We ran DFT (LDA) on W₂RuPt [P4/mmm] and found that its K0 is 352 GPa.

We ran PET-OMAD-S+D3(BJ) (machine-learned potential) on ordered Mg₀.₂Cd₀.₈Te [I-4] and found that its K0 is 44 GPa.

We ran DFT-PBEsol on Sr4Pt [P2/m] and found that its K0 is 16 GPa.

When PbGe₃ [R3m] is calculated with DFT (LDA), the K0 is 57 GPa.

When NbMo₅ [Cmmm] is calculated with DFT-HSE06, the K0 is 271 GPa.

We ran DFT-PBEsol on KC₂N₂Br [C2/m] and found that its K0 is 10 GPa.

We ran PET-OMat-S (machine-learned potential) on LaAgTe [P4/nmm] and found that its K0 is 53 GPa.

We ran PET-OMat-S (machine-learned potential) on NiRu₃Co₄ [C222] and found that its K0 is 176 GPa.

We ran PET-OMat-S (machine-learned potential) on K₃Na₆AsP₂ [Immm] and found that its K0 is 21 GPa.

When Nb₅Pb₃ [Cmmm] is calculated with PET-MAD-S 1.6 (machine-learned potential), the K0 is 131 GPa.

We ran PET-MAD-S 1.6+D3(BJ) (machine-learned potential) on HfSn2S5Se [Cm] and found that its K0 is 37 GPa.

When PtNiGe [P4/nmm] is calculated with DFT-PBEsol, the K0 is 210 GPa.